Simulation summary

- hexagonal Hf (P63/mmc), substitutional Ir solute on the Hf site at the (0001) deformation fault (I2): r²SCAN (remark: this method missed its lab check; a lower structure may be missing) Δγ per 1% of sites (dilute random solution estimate) -12.4 mJ/m²